{"formula": "Si: silicon with 2 C, 1 Ge and 1 H added, and 1 Si removed, in charge state −1, structure 0996c1", "xc": "PBEsol", "energy relative to the starting structure [eV]": -0.34}